Computed values

Cu2HgGeSTe3 (Cm), (010) surface, 4.2 Å film / r²SCAN / ionization potential (IP): 5.44 eV
GaNa4I5 (C2/m), (110) slab, thickness t = 8.6 Å / r²SCAN / ionization potential (IP): 5.56 eV
Zn2MgS3 (Cmc21), (100) slab, thickness t = 5.8 Å / TASK / ionization potential (IP): 6.89 eV
Ga5PAs3Sb (R3m), (11-20) slab, thickness t = 6.1 Å / HSE06 / ionization potential (IP): 5.40 eV
IrPTe (Pca21), (010) slab, thickness t = 12.1 Å / r²SCAN / ionization potential (IP): 5.19 eV
Mo2SSeTe2 (Cm), two-dimensional structure, 3L / r2SCAN+D3(BJ) (remark: doubtful) / ionization potential (IP): 5.18 eV
HgZn2S3 (P21), (110) surface, 7.6 Å film / GGA-PBEsol / ionization potential (IP): 6.02 eV
Sc2Ge2Te5 (Cm), (010) slab, thickness t = 11.7 Å / optPBE-vdW / ionization potential (IP): 5.15 eV
Cs3ClBr2 (P-3m1), (10-10) slab, thickness t = 8.7 Å / r²SCAN / ionization potential (IP): 5.11 eV
Sn2SrSe3, film, in (010) orientation,, approximately 11 Å thick, indexed in the unit cell of the ordered structure / r²SCAN (remark: doubtful: this method may have relaxed the cell to another structure than the given one) / ionization potential (IP): 4.88 eV
HgTeCl (P-1), two-dimensional structure, 4L / mBEEF / ionization potential (IP): 5.70 eV
NiSb2O6 (P42/mnm), (100) slab, thickness t = 4.7 Å / HISS / ionization potential (IP): 9.39 eV
PtZrHfSe6 (Cm), two-dimensional structure, 2L / optB86b-vdW / ionization potential (IP): 5.52 eV
AlPS4 (C2/m), two-dimensional structure, 3L / r2SCAN+D3(BJ) / ionization potential (IP): 6.40 eV
ordered Cd0.5Hg0.5Se (Cm), (010) slab, thickness t = 4.3 Å / HISS / ionization potential (IP): 6.30 eV
Pt2SnSe6, Pb_Sn center in a sheet, 1/4 substitution / r2SCAN-L / ionization potential (IP): 5.91 eV
ordered Ga0.5Al0.5P (C2/m), (100) slab, thickness t = 19.3 Å / LDA / ionization potential (IP): 4.89 eV
Si4CGe3 (P3m1), (11-20) slab, thickness t = 3.7 Å / r2SCAN+rVV10 / ionization potential (IP): 5.25 eV
ordered Ga0.5Al0.5Bi (I-42d), (110) slab, thickness t = 6.7 Å / HSE06 / ionization potential (IP): 4.52 eV
Ga2In3As2Sb3 (I-4m2), (100) slab, thickness t = 8.7 Å / HSE06 / ionization potential (IP): 4.85 eV
Al2GaN3 (I-4m2), (100) slab, thickness t = 7.8 Å / GGA-PBEsol / ionization potential (IP): 5.56 eV
beta-RbCrCl3 (C2/m), (100) surface, 18.0 Å film / r2SCAN+rVV10 (remark: not the ground state) / ionization potential (IP): 3.76 eV
ZnCdMg2Se4 (P3m1), (11-20) slab, thickness t = 4.2 Å / r²SCAN / ionization potential (IP): 6.42 eV
TaNO (I41md), (110) slab, thickness t = 9.7 Å / GGA-PBEsol / ionization potential (IP): 6.35 eV